formula  case  functional  remark  infrared intensity per cell for polarization perpendicular to the surface [km/mol]
clean 2×1-reconstructed Si(001) surface  band of the bend of SiH bonded to two Cl and Ge (the higher in wavenumber of 2 such; one mode per cell) at the reacting site after the step SiH2Cl2(g) → SiHCl2* + H* (at neighbouring atoms of two dimers in one row (bare Ge and bare Ge)), slab model with a cell area of 2.4 nm²  r²SCAN+rVV10  not checked against measurements; the product may have lower forms  9.9
OH-terminated amorphous SiO2 (4.1 OH nm⁻²)  band of the O-H stretch of OH bonded to Hf (one mode per cell) at the reacting site after the step (O)2Hf(NEtMe)2* + H2O → (O)2Hf(NEtMe)(OH)* + HNEtMe (earlier: Hf(NEtMe)4 binds at O-H and loses NEtMe as HNEtMe, then the grafted group loses NEtMe as HNEtMe to another O-H), slab model with a cell area of 1.5 nm²  rev-vdW-DF2  not checked against measurements; one small patch, and a learned potential made the glass; the product may have lower forms  110
(0001) face of beta-Si3N4 carrying 6.0 NH2 sites and 6.0 NH sites per nm²  band of the symmetric N-H stretch of weakly hydrogen-bonded NH2 bonded to Hf and Si (one mode per cell) at the reacting site after the step N-H* + HfBr4 → N-HfBr3* + HBr, slab model with a cell area of 1.5 nm²  rev-vdW-DF2  not checked against measurements; the product may have lower forms  0.1